Simulation summary

With PBEsol, we obtain for the band of the O-H stretch of OH bonded to Si (one mode per cell) at the reacting site after the step O-HfCl3* + H → O-HfCl2* + HCl (earlier: HfCl4 binds at O-H and loses Cl as HCl) on hydroxylated α-cristobalite SiO2(101) (single silanols, 4.9 OH/nm²) (1.6 nm² cell) (remark: the product may have lower forms) an average length of the stretching bonds of 0.972 Å.
With PBEsol, we obtain for the band of the rock of CH3 bonded to three Mo (the higher in wavenumber of 2 such; one mode per cell) at the reacting site after the step GaMe3 → GaMe2* + Me* on pristine Mo(110) slab (1.1 nm² cell) (remark: not checked against measurements; the product may have lower forms) an IR intensity per cell with the field normal to the surface of 0.0 km/mol.
With r²SCAN on HSE06 geometries, we obtain for Ti at the Hf position paired with Zr at the Hf position in hafnium oxide (Pca2_1) (charge +1, spin 1/2, about C1 symmetry, nucleus: Zr with 7 O at 2.01 to 2.51 Å, part of the defect, 4.68 Å from the atom with the most spin) (remark: not checked against measurements; a lower, rearranged state exists; the electron may be partly the host's own) a quadrupolar coupling constant of ⁹¹Zr of -41.8 MHz.
Calculations on cyclo[CH(SiI3)CHCHCHCH]* → cyclo[CH(SiI2)CHCHCHCH]* + I* on the Mo/Si-terminated tetragonal MoSi2(110) surface with harmonic transition-state theory on rev-vdW-DF2 (remark: this method missed its lab check on barriers; an earlier saddle may be higher) yield a log₁₀ of the forward rate constant k_f (s⁻¹) at 200 °C of 9.9, a log₁₀ of the forward rate constant k_f (s⁻¹) at 300 °C of 10.2, a log₁₀ of the forward rate constant k_f (s⁻¹) at 400 °C of 10.4, a log10 k_b (s⁻¹ per site, unit coverages) at 300 °C of -1.6 and a common logarithm of the reaction probability per molecule striking the surface from the gas at 300 °C of 0.0.
Calculations on Ca at the Al position paired with Hf at the Al position in alpha-alumina (R-3c) (charge -1, spin 1/2, about C3 symmetry) with HSE06 yield a combined contribution of all aluminum atoms to the net spin magnetisation of 0.03 electrons, a combined contribution of all calcium atoms to the net spin magnetisation of 0.06 electrons, a combined contribution of all hafnium atoms to the net spin magnetisation of 0.61 electrons and a combined contribution of all oxygen atoms to the net spin magnetisation of 0.30 electrons.
With DD-r²SCAN, we obtain for Si on N's site next to interstitial H in beta-Si3N4 (P63/m) (on the N site with 3 Si neighbours at a mean 1.74 Å, net spin 1 μB at charge +1 and 0 μB at charge 0) (remark: one charge is never the lowest (negative U)) a transition level ε(0/+) measured from the VBM of 1.88 eV and a transition level ε(0/+) measured down from the CBM of 5.07 eV.
With harmonic transition-state theory on RPBE//rev-vdW-DF2, we obtain for the reaction Si2H6* → SiH3SiH2* + H* on Ru(10-15) precovered with 8.9 O per nm² (1.35 nm² cell) (remark: it may split as it lands; the search may have missed a lower arrangement of the layer; the barrier may be too low, as DFT didn't follow the whole path) a log₁₀ of the forward rate constant k_f (s⁻¹) at 200 °C of 13.0, a log₁₀ of the forward rate constant k_f (s⁻¹) at 300 °C of 13.1 and a log₁₀ of the forward rate constant k_f (s⁻¹) at 400 °C of 13.1.
Calculations on an F atom (bonded to Si of the surface; one of 3 alike) of reacted ClF3 (split into Cl (on Si) and 3 × F (on Si)) on H/Si(110) (1 ML, one H on each top Si) (coverage 0.80 per nm²) with PBEsol ΔSCF on r²SCAN+rVV10 geometries (remark: other products may be lower) yield a binding energy E_b of the fluorine 1s level with respect to the vacuum level of the surface without adsorbates (calibrated to one measured line) of 691.16 eV.